Simulation summary

Within r2SCAN, PdCu on 4H-SiC(0001) is found to have an energy per unit interface area of 1.11 J m-2.

Within r2SCAN, LaNi5/ZnO(000-1) is found to have an energy per unit interface area of -0.12 J m-2.

TiSi on Si(111), with segregated H was studied in r2SCAN, where its energy per unit interface area equals 1.33 J m-2.

ZrNi3/GaSb(110) was studied in r2SCAN, where its energy per unit interface area equals 0.74 J m-2.

ZrNi on AlGaAs2(001) was studied in r2SCAN, where its energy per unit interface area equals -0.27 J m-2.

La2Ni3 on 4H-SiC(000-1) was studied in r2SCAN, where its energy per unit interface area equals 0.94 J m-2.

Within r2SCAN, CaMg2/4H-SiC(000-1) is found to have an energy per unit interface area of 1.19 J m-2.

Within r2SCAN, Er/Ga2AsSb(110) is found to have an energy per unit interface area of -3.76 J m-2.

Dy/BeTe(110) was studied in r2SCAN, where its energy per unit interface area equals -2.04 J m-2.

CaSi/Si(001), with interfacial Se was studied in r2SCAN, where its energy per unit interface area equals 0.28 J m-2.

Ta3Sn/Si(001) was studied in r2SCAN, where its energy per unit interface area equals 0.76 J m-2.

TiCu2Al/BAs(110) was studied in r2SCAN, where its energy per unit interface area equals 1.23 J m-2.

Rh/4H-SiC(0001) was studied in r2SCAN, where its energy per unit interface area equals -0.27 J m-2.

Within r2SCAN, Ga/InP(001) is found to have an energy per unit interface area of 0.34 J m-2.

Mo3Ga on InAs(001) was studied in r2SCAN, where its energy per unit interface area equals 1.51 J m-2.

Within r2SCAN, SnP3/β-Ga2O3(100) is found to have an energy per unit interface area of 1.18 J m-2.